| Crystal | Space group | System | Functional | Remark | Fermi contact term of the ¹¹⁹Sn hyperfine interaction [MHz] | Axial component b of the tin-119 hyperfine tensor (A∥ = A_iso + 2b) [MHz] |
|---|---|---|---|---|---|---|
| rutile SnO2 | P42/mnm | Ga on Sn's site next to Sb on Sn's site, charge +1, spin 1/2, about Cs symmetry, nucleus: Sn with 6 O at 2.00 to 2.18 Å, 2.18 Å from the atom with the most spin | HSE06 | the isotropic part lacks core polarization | 112 | 4.89 |